{"formula": "clean Cu(100)", "case": "Si atom (in ClH2Si; bonded to 2 H and Cl, and to 2 Cu of the surface) of reacted SiH2Cl2 (split into ClH2Si (on Cu) and Cl (on Cu)), coverage 0.99 per nm²", "xc": "r2SCAN+rVV10", "remark": "other products may be lower", "minimum Si–H bond length [angstrom]": 1.49, "maximum bond distance r_max(Si–H) [angstrom]": 1.60, "bonded Si–Cl distance [angstrom]": 2.17, "smallest r(Si–Cu) to a substrate atom [angstrom]": 2.25, "maximum Si–Cu bond distance to the substrate [angstrom]": 2.37, "height h above the top non-H atom of the adsorbate-free slab [angstrom]": 1.9}
{"formula": "bare (0001)-oriented slab of hexagonal La2O3", "case": "Si atom (in SiH3; bonded to 3 H, and to O of the surface) of reacted Si2H6 (split into SiH3 (on O) and SiH3 (on La)), coverage 0.83 per nm²", "xc": "r2SCAN+rVV10", "remark": "other products may be lower", "minimum Si–H bond length [angstrom]": 1.49, "maximum bond distance r_max(Si–H) [angstrom]": 1.50, "interatomic distance of the Si-O bond (adsorbate to substrate) [angstrom]": 1.64, "height h above the top non-H atom of the adsorbate-free slab [angstrom]": 2.1}